Compound; Space group; Method; Remark; Cell parameter a [angstrom]; b lattice parameter [angstrom]; Lattice parameter c [angstrom]; ρ [g/cm³]; avg. NN distance rNN [angstrom]; d_min(Cr–first shell) [angstrom]
Cr₃Au₅; Cmmm; GGA-PBEsol; not the ground state; 7.192; 8.465; 4.293; 14.49; 2.739; 2.673